Ru substituting for Al at the coincidence interface of Al3Sc(111) with N-terminated TiN(111), preferred site, area per solute 0.87 nm², surface cell ratio 1:4, relative rotation 0°, residual TiN strain -3.4% / -3.4%
functional: r²SCAN
remark: an idealized interface, with no sites tried inside the TiN
shortest Ru-Al distance from the solute: 2.73 angstrom
shortest Ru-Sc distance from the solute: 2.74 angstrom
Bader charge of the ruthenium solute: -2.45 e
Ru solute Voronoi volume: 15.9 Å³